Simulation summary

## RhSbS$_3$ in Pnma, No. 62
DFT-r2SCAN results
bulk modulus: 54 GPa

## Y8Ge3Te3Se in R-3m
r2SCAN+rVV10 results
bulk modulus: 65 GPa

## Sr$_2$Ta$_2$O$_5$N in P4/mmm, No. 123
DFT-r2SCAN results
bulk modulus: 206 GPa

## C10H12CdN4O4 in P-1
r2SCAN+rVV10 results
bulk modulus: 18 GPa

## SrCd$_2$Br$_6$·8H$_2$O in P2$_1$2$_1$2, No. 18
r2SCAN+rVV10 results
bulk modulus: 27 GPa

## Mg$_3$Al$_4$ in R$\bar{3}$m, No. 166
DFT-r2SCAN results
bulk modulus: 50 GPa

## Ni$_{12}$SnGe$_3$ in P4/mmm, No. 123
DFT-r2SCAN results
bulk modulus: 207 GPa

## Mg2ZrZn in P4mm
DFT-r2SCAN results
bulk modulus: 61 GPa

## YbTaO$_4$ in C2/c, No. 15
DFT-r2SCAN results
bulk modulus: 169 GPa

## C$_{14}$H$_{16}$ in P$\bar{1}$, No. 2
r2SCAN+rVV10 results
bulk modulus: 11 GPa

## Ag$_6$InSn in P$\bar{6}$m2, No. 187
DFT-r2SCAN results
bulk modulus: 90 GPa

## Hg$_3$O$_2$Cl$_2$ in P2$_1$/c, No. 14
DFT-r2SCAN results
bulk modulus: 60 GPa

## Zr$_2$FePdBi$_2$ in I$\bar{4}$2d, No. 122
DFT-r2SCAN results
bulk modulus: 124 GPa

## Mg$_2$ZnAl$_9$ in P4/mmm, No. 123
DFT-r2SCAN results
bulk modulus: 79 GPa

## IrSn$_4$ in Ccce, No. 68
DFT-r2SCAN results
bulk modulus: 83 GPa

## V$_4$Ga$_2$CN in P$\bar{3}$m1, No. 164
DFT-r2SCAN results
bulk modulus: 192 GPa